Computed values

Task: estimate the r2SCAN meta-GGA result for Rh/ZnO(000-1).
Answer: energy per unit interface area 2.00 J/m2

Task: estimate the r2SCAN+rVV10 with HSE06 band edges result for a tetragonal K2HgO2(001)/cubic Si(100) stack.
Answer: valence band lineup (film measured from the substrate) 0.08 eV and conduction band lineup (film measured from the substrate) 2.25 eV

Q: What does r2SCAN+rVV10 give for Pm-3m PrMg(100) on I4/mmm SrO2(001) (remark: this method failed a lab check: work of separation)?
A: The work of separation W_sep is 8.10 J/m2.

Task: estimate the r2SCAN+rVV10 result for P42/mmc PtS(112) on I4122 CdAs2(100).
Answer: work of separation W_sep 1.51 J/m2, closest atomic contact across the interface 2.41 Å and interface dipole (ID) 1.44 eV

Task: estimate the r2SCAN meta-GGA result for YSn3 on InAs(001).
Answer: energy per unit interface area -0.24 J/m2

Q: What does HSE06 hybrid DFT give for Se replacing As at the interface between In0.5Al0.5As and the In0.5Ga0.5As(001) substrate (impurity sheet density 1.44×10¹⁴ cm⁻²)?
A: The interface segregation energy with respect to a bulk-like site in In0.5Ga0.5As is 0.06 eV, the interface segregation energy with respect to a bulk-like site in In0.5Al0.5As is -0.11 eV and the energy of partitioning from In0.5Ga0.5As into In0.5Al0.5As is 0.17 eV.

Task: estimate the r2SCAN meta-GGA result for HfSi2 on InP(001).
Answer: energy per unit interface area 0.09 J/m2

Q: What does r2SCAN+rVV10 give for GaSe monolayer on a VS2 electrode?
A: The work per unit area to rigidly separate the interface is 0.261 J/m2, the interfacial spacing is 3.381 Å, the contact work function is 5.684 eV and the ΔE_vac on adding the sheet is -0.335 eV.

Task: estimate the r2SCAN+rVV10 result for P63/mmc ZrNi3(0001) on I-42d CuAlS2(103).
Answer: closest atomic contact across the interface 2.22 Å and interface dipole (ID) -0.85 eV

Q: What does r2SCAN with HSE06 band edges give for LaIr2 on 6H-SiC(000-1) (remark: this method failed its lab check)?
A: The n-SBH is 1.06 eV and the p-SBH is 1.85 eV.

Task: estimate the r2SCAN+rVV10 result for C2/m Ga2O3(100) on I41/amd HfSiO4(110).
Answer: work of separation W_sep 0.90 J/m2, closest atomic contact across the interface 1.95 Å and interface dipole (ID) -0.04 eV

Task: estimate the r2SCAN meta-GGA result for amorphous HfSiO4 with a crystalline Pd3Ir metal gate (remark: a learned potential made the glass; this method failed its lab check).
Answer: metal gate effective work function 5.302 eV

Q: What does r2SCAN+rVV10 with HSE06 band edges give for a tetragonal CdSiAs2(101)/hexagonal InGaO3(11-20) stack?
A: The valence band lineup (film measured from the substrate) is 2.90 eV and the conduction band lineup (film measured from the substrate) is 1.05 eV.

Task: estimate the r2SCAN+rVV10 result for the orthorhombic Cr3C2(001)/cubic Mo(110) interface.
Answer: work of separation W_sep 5.51 J/m2, closest atomic contact across the interface 2.26 Å and contact potential difference (CPD) 0.08 eV

Q: What does r2SCAN+rVV10 give for the hexagonal Co(0001)/hexagonal Ta4AlC3(0001) interface?
A: The work of separation W_sep is 5.10 J/m2, the closest atomic contact across the interface is 2.51 Å and the contact potential difference (CPD) is 0.36 eV.

Task: estimate the r2SCAN meta-GGA result for TiPt3/AlN(000-1).
Answer: energy per unit interface area 1.77 J/m2